Calculated properties

At the r2SCANh level, Ga3Nb12AsO36 (Cm) shows a computed band-gap energy of 3.43 eV.